Simulation summary

formula  symmetry  method  result
IrAgIn$_2$  Pmmm  DFT-PBEsol  density of states within about 0.2 eV of the Fermi level 0.342 states/eV per atom; mean Fermi velocity 7.769 10⁵ m/s; shear modulus (Hill average) 29.46 GPa; Young's modulus (Hill average) 81.93 GPa; Drude plasma energy (mean over directions) 5.818 eV; resistivity times mean free path, ρλ (mean over directions) 12.37 10⁻¹⁶ Ω m²
Ta$_3$Cu  Cmmm  DFT (LDA)  density of states within about 0.2 eV of the Fermi level 0.777 states/eV per atom; mean Fermi velocity 4.422 10⁵ m/s